Computed values

PBE0-D3(BJ)//ωB97X-D3(BJ) gives the gas-phase protolysis Ti(CH3)2Cp2 + N2H4 → Ti(NH2NH)(CH3)2Cp + CpH (remark: the same calculation in ωB97M-V missed its lab check on activation energies) an activation enthalpy at 298 K (from separated reactants, singlet path) of 71.6 kJ/mol.
ωB97M-V//ωB97X-D3(BJ) gives the protolytic elimination of HCl from Mo(NH2)Cl4 + NH3 to form Mo(NH2)2Cl3 in the gas phase (remark: this method missed its lab check on activation energies) an activation enthalpy at 298 K (from separated reactants, doublet path) of 23.1 kJ/mol.
ωB97M-V//ωB97X-D3(BJ) predicts that the gas-phase formation of Al(CH3)Cl2 and Sn(CH3)Cl3 from Al(CH3)2Cl and SnCl4 via ligand exchange (remark: not checked against measurements) has an activation enthalpy at 298 K (from separated reactants, singlet path) of -4.2 kJ/mol.
PBE0-D3(BJ)//ωB97X-D3(BJ) gives the gas-phase oxidative addition TaHCp2 + NH3 → TaH2(NH2)Cp2 (remark: the same calculation in ωB97M-V missed its lab check on activation energies; strong spin-orbit coupling is left out) an activation enthalpy at 298 K (from separated reactants, singlet path) of 23.3 kJ/mol.